amorphous In-Ga-Zn-O (In:Ga:Zn = 2:3:1), O atom (bonded to 1 Ga and 3 Zn; 3.33 Å from the defect) at an O vacancy with one H 2.5 Å away (charge -1; as H on metal; the missing O was bonded to 2 Ga and 1 Zn; the metals nearest to the vacant site are Ga at 1.4 Å, Zn at 1.6 Å, Ga at 2.9 Å, Ga at 3.4 Å and Zn at 3.4 Å) by HSE06 on r2SCAN geometries (remark: such values missed their lab check; a learned potential made the glass; metals trap two of the electrons, and in HSE06 such forms are almost never as stable as charge +1) => quadrupole coupling C_Q of ¹⁷O 2.39 MHz
TiN(111)/o-Hf0.5Zr0.5O2/TiN(111) heterostructure with extra O at an areal density of 5.6 nm⁻², Hf atom (bonded to 6 O at 2.05 to 2.40 Å and 1 N at 2.09 Å; 2.1 Å from the defect's centre; 2.8 Å into the orthorhombic Hf0.5Zr0.5O2 from the electrode's outer plane that the polarization points towards) at an O vacancy (1.5 Å outside the electrode's outer plane that the polarization points towards) in a stack by r2SCAN ΔSCF (remark: atoms' shifts narrowly missed their lab check; one small model of the interface; the oxide has a head-to-head domain wall; includes a wider rearrangement of the stack; atoms move off their sites; a final state screened by an electron from the metal, up to 1 eV under the poorly screened one; the oxide's binding energies are probably too high) => difference of the Hf 4f binding energy from that of gaseous HfF4 (the solid's counted from the Fermi level, and the gas's from the vacuum level) -8.65 eV
HI adsorbed on bare monoclinic HfO2(-111), coverage 0.76 per nm², reacted: split into I (on Hf) and H (on O), 1 I-H bond opened by ωB97M-V//r2SCAN+rVV10 (remark: not checked against measurements; other products may be lower) => reactive adsorption energy from the gas (negative if exothermic) -2.37 eV
rutile GeO2 (space group P4_2/mnm), Si-vacancy pair (Si_Ge–Vac_Ge), charge -3, spin 1/2, about C1 symmetry, nucleus: Ge with 6 O at 1.88 to 1.93 Å, 3.16 Å from the atom with the most spin by HSE06 hybrid DFT (remark: the isotropic part lacks core polarization) => isotropic ⁷³Ge hyperfine coupling a 2.06 MHz, axial ⁷³Ge hyperfine coupling b (A∥ = a + 2b) -0.10 MHz